crystal, space group, system, method, calculated smallest direct gap [eV]
Hf2 Se10 Sn2 Zr1, #164, +2% biaxial strain in the (0001) plane, r2SCANh, 1.912